DFT results

* Ruddlesden–Popper Sr3Ti2O7, magnesium replacing titanium, substituted fraction x = 1/8: r²SCAN+D3(BJ) (remark: doubtful: it includes the strain energy of another functional's geometry) substitution energy 6.69 eV
* CaCu2Zn2 [No. 139], gallium replacing zinc, substituted fraction x = 1/10: PET-MAD-S 1.6 (machine-learned potential) substitution energy -0.33 eV